| formula | symmetry | case | method | result |
|---|---|---|---|---|
| MgZnSe2 | P-4m2 | As on Zn's site, an ordered alloy | r²SCAN+rVV10 | dNN(As–Se) at q = -1 2.59 Å; As off-site displacement, q = -1 1.00 Å |
| ordered Mg₀.₁₂₅Zn₀.₈₇₅Se | F4̄3m | As-on-Mg substitution, alloy with ordered site occupancies | DFT-HSE06 | dNN(As–Se) at q = +2 2.48 Å; As off-site displacement, q = +2 0.00 Å; dNN(As–Se) at q = +1 2.53 Å; As off-site displacement, q = +1 0.06 Å; dNN(As–Se) at q = 0 2.57 Å; As off-site displacement, q = 0 0.76 Å |